Calculated properties

triclinic KCuPu₂Cl₈ (P-1)
functional: r2SCAN+rVV10
Pu magnetic moment: 4.75 Bohr magnetons

Sc8PtZn2 (C2/m)
functional: r2SCAN meta-GGA
Pt magnetic moment: 0.03 Bohr magnetons

Fr2CuMnS4 (Fddd)
functional: r2SCAN+rVV10
Cu magnetic moment: -0.09 Bohr magnetons
Mn magnetic moment: 2.10 Bohr magnetons
S magnetic moment: -0.04 Bohr magnetons

monoclinic KGd(SO₄)₂·H₂O (P2₁/c)
functional: r2SCAN meta-GGA
Gd magnetic moment: 6.88 Bohr magnetons

hexagonal Sc₂CoAl₃ (P6₃/mmc)
functional: r2SCAN meta-GGA
Sc magnetic moment: 0.22 Bohr magnetons
Co magnetic moment: -0.61 Bohr magnetons

rhombohedral Ag₇NiF₁₂ (R-3)
functional: r2SCAN+U
Ni magnetic moment: 1.75 Bohr magnetons

monoclinic C₁₃H₁₁CuNO₄ (Cc)
functional: r2SCAN+rVV10
N magnetic moment: 0.06 Bohr magnetons
Cu magnetic moment: 0.67 Bohr magnetons

orthorhombic Ti₆Mn₅Fe (Immm)
functional: r2SCAN meta-GGA
Fe magnetic moment: 1.59 Bohr magnetons

C28H28CoN2O12 (P-1)
functional: r2SCAN+rVV10
Co magnetic moment: 2.61 Bohr magnetons

tetragonal YCo₂SiP (I4mm)
functional: r2SCAN meta-GGA
Co magnetic moment: 0.72 Bohr magnetons

monoclinic PbYbF₇ (P2₁)
functional: r2SCAN meta-GGA
Yb magnetic moment: 0.98 Bohr magnetons

HgCrNpO6 (C2/c)
functional: r2SCAN+U
Cr magnetic moment: 1.67 Bohr magnetons
Np magnetic moment: 1.06 Bohr magnetons

Rb2NaCdF6 (Fm-3m)
functional: r2SCAN meta-GGA
Cd magnetic moment: 0.21 Bohr magnetons
F magnetic moment: 0.14 Bohr magnetons

monoclinic Fe₂Co (C2/m)
functional: r2SCAN meta-GGA
Co magnetic moment: 1.99 Bohr magnetons

rhombohedral Cs₂MnCr₃F₁₂ (R-3m)
functional: r2SCAN+U
Mn magnetic moment: -4.26 Bohr magnetons
Cr magnetic moment: 2.67 Bohr magnetons

rhombohedral K₃Zn₂F₈ (R-3m)
functional: r2SCAN meta-GGA
Zn magnetic moment: 0.12 Bohr magnetons